Simulation summary

Ti5Si3 [P63/mcm], interstitial S, most stable site, S next to 6 Ti, S taken from H2S with release of H2; RPBE on rescaled r2SCAN geometries (remark: not checked against measurements); heat of solution without zero-point correction -2.37 eV; E_sol incl. r2SCAN ZPE -2.44 eV
C2SiTi3 [No. 194], Be_i; DFT-r2SCAN (remark: not checked against measurements); Be defect formation energy (reference: elemental bulk Be) 0.37 eV
Al2Au [No. 225], Ge_Al; PBEsol on r2SCAN geometries (remark: not checked against measurements); heat of solution of germanium (references: bulk Ge and bulk Al) 0.82 eV
NTi [No. 225], Re_Ti, rich limits from the elemental reference phases or the onset of spontaneous vacancy formation, neglecting secondary compound phases; RPBE on r2SCAN geometries (remark: not checked against measurements); solution energy of Re under Ti-rich conditions, relative to bulk Re 3.54 eV; solution energy of Re under N-rich conditions, relative to bulk Re 1.77 eV